Formula	Space group	Functional	Remark	Result	expt.
GaAl5O9	P-3	HSE06	-	calculated band gap 7.10 eV	-
body-centered tetragonal In(110)/rhombohedral LaAlO₃(011̄2) interface	-	r2SCAN+rVV10	-	minimum interfacial distance 2.18 angstrom	-
F-43m GaAs(100) on Pa-3 RuS2(100)	-	r2SCAN+rVV10	-	W_sep 1.40 J m-2; minimum interfacial distance 2.38 angstrom; interface dipole -0.273 eV	-
Br₂C₃O₃Ru	C2/m	r2SCAN+rVV10	-	formation enthalpy -0.76 eV/atom	-
cubic DyH₂(110)/orthorhombic YAlO₃(100) interface	-	r2SCAN+rVV10	this method failed a lab check: work of separation	W_sep 1.83 J m-2	-
orthorhombic CaTiO₃(010)/tetragonal SrMoO₄(001) interface	-	r2SCAN+rVV10	-	W_sep 1.35 J m-2; minimum interfacial distance 2.18 angstrom; interface dipole 0.908 eV	-
tetragonal ZnF₂(100)/orthorhombic Rb₂PtS₂(001), lattice match 2	-	r2SCAN+rVV10 with HSE06 band edges	-	barrier height for holes going from ZnF₂ to Rb₂PtS₂ -5.35 eV; barrier height for electrons going from Rb₂PtS₂ to ZnF₂ -1.60 eV	-
W/InAs(110) metal-semiconductor junction	-	r²SCAN	-	interface energy E_int 1.91 J m-2	-
cubic NaBr(110)/tetragonal Cu₂HgSiTe₄(110) interface, lattice match 3	-	r2SCAN+rVV10	-	W_sep 0.421 J m-2; minimum interfacial distance 2.39 angstrom; interface dipole -0.704 eV	-
β-PbF₂(110)/trigonal BeF₂(101̄1) interface	-	r2SCAN+rVV10	-	W_sep 0.850 J m-2; minimum interfacial distance 1.50 angstrom	-
Hg5Al2Te8	I-4m2	r2SCAN+rVV10	-	volume per atom 33.1 Å^3/atom	-
BiHf₂InO₈	P2	r²SCAN	-	K0 153 GPa	-
HoCoNi2Be2	Cmmm	r²SCAN	-	volume per atom 12.0 Å^3/atom	-
MgPSe3 on PtTeSe	-	r2SCAN+rVV10 with HSE06 band edges	-	barrier height for electrons going from PtTeSe to MgPSe₃ 0.888 eV	-
rhombohedral CdCl₂(0001)/ε-GaSe(0001) interface	-	r2SCAN+rVV10	-	W_sep 0.233 J m-2; minimum interfacial distance 3.81 angstrom; interface dipole -0.0387 eV	-
bilayer Nb3WSe8	-	r2SCAN+rVV10	this method failed a lab check: work of separation	work of separation W_sep 0.374 J m-2	-
hexagonal Ti(101̄1)/orthorhombic V₂MoO₈(010) interface	-	r2SCAN+rVV10	-	minimum interfacial distance 1.92 angstrom; interface dipole -2.32 eV	-
AlB2-type YSi₂(101̄0) contact on cubic SrTiO₃(100), lattice match 4	-	r2SCAN+rVV10 with HSE06 band edges	this method failed a lab check: a barrier's change between two metals on one substrate	electron Schottky barrier 0.163 eV; hole Schottky barrier 3.17 eV	-
Nb(110)–lithium niobate-type LiTaO₃(101̄0) interface	-	r2SCAN+rVV10	-	interlayer distance at the interface 1.43 angstrom	-
Au/BP(001) metal-semiconductor junction	-	r2SCAN with HSE06 band edges	this method failed a lab check: a barrier's change between two contacts on one III–V crystal; this method failed a lab check: a barrier's change between two nitrides or other such compounds on Si or Ge	electron Schottky barrier 1.03 eV; hole Schottky barrier 0.919 eV	Au on BP: Schottky barrier for holes = 0.87 eV (300 K, p-type)
cubic YN(100)/cubic Y₂Ti₂O₇(100)	-	r2SCAN+rVV10 with HSE06 band edges	-	barrier height for holes going from YN to Y₂Ti₂O₇ 2.23 eV; barrier height for electrons going from Y₂Ti₂O₇ to YN -1.20 eV	-
β-Al₀.₂₅In₀.₂₅Ga₁.₅O₃–β-Ga₀.₅Al₁.₅O₃ heterointerface grown on β-Al₀.₅Ga₁.₅O₃(010)	-	a dielectric-dependent hybrid+SOC	this method failed a lab check: barrier for holes	barrier height for holes going from β-Al0.25In0.25Ga1.5O3 to β-Ga0.5Al1.5O3 0.161 eV	-
monoclinic ScNbO₄(010)/tetragonal BaS₃(001)	-	r2SCAN+rVV10 with HSE06 band edges	-	barrier height for holes going from ScNbO₄ to BaS₃ -2.20 eV; barrier height for electrons going from BaS₃ to ScNbO₄ 0.486 eV	-
hexagonal Ti(0001)/cubic C(110) interface, lattice match 2	-	r2SCAN+rVV10	-	minimum interfacial distance 1.97 angstrom	-
F-43m BeSe(110) on P63/mmc Mg3BN3(10-10)	-	r2SCAN+rVV10 with HSE06 band edges	-	barrier height for holes going from BeSe to Mg₃BN₃ -0.993 eV; barrier height for electrons going from Mg₃BN₃ to BeSe -0.236 eV	-
Fm-3m Li2S(110) on P4mm BaTiO3(110)	-	r2SCAN+rVV10 with HSE06 band edges	-	barrier height for holes going from Li₂S to BaTiO₃ 1.98 eV; barrier height for electrons going from BaTiO₃ to Li₂S 3.02 eV	-
Ta(110) on CaF2(111) (fluorite structure)	-	r2SCAN+rVV10	this method failed a lab check: a work of adhesion's change between two substrates	W_sep 0.590 J m-2; interfacial work of adhesion (bounded above by 2γ of the metal) 0.590 J m-2; contact angle 143 deg	-
tetragonal BiOCl(001)/orthorhombic Sb₂S₃(101), lattice match 2	-	r2SCAN+rVV10 with HSE06 band edges	-	barrier height for holes going from BiOCl to Sb₂S₃ -1.75 eV; barrier height for electrons going from Sb₂S₃ to BiOCl -0.168 eV	-
tetragonal LaOF(001)/cubic InP(100) interface, lattice match 4	-	r2SCAN+rVV10	-	W_sep 1.06 J m-2; minimum interfacial distance 2.20 angstrom; interface dipole -0.273 eV	-
PbHfO4	Pnc2	r²SCAN	-	net spin moment 0.00 μB/atom	-
Cu(111) on Al2O3(01−12) (corundum structure)	-	r2SCAN+rVV10 with HSE06 band edges	-	electron Schottky barrier 4.11 eV	Cu on Al2O3 (amorphous): Schottky barrier for electrons = 3.6 eV (ALD film on (100) Si, not crystallized, internal photoemission)
In₅Mg₃N₅S₅Zn₂	Pmc2₁	r²SCAN	-	K0 95 GPa	-